Simulation summary

crystal, space group, case, functional, result, experiment
InAl3P2Sb2, C2, on the lattice of InGa3P2Sb2, revPBE0, theoretical min. direct gap 2.571 eV, -
Au, -, uniaxially strained by +2% along [110], r2SCAN meta-GGA, electron-phonon coupling constant λ 0.216; 300 K electron mean free path 30.02 nm, unstrained Au (Fm-3m): electron–phonon coupling constant = 0.13 (femtosecond pump-probe reflectivity)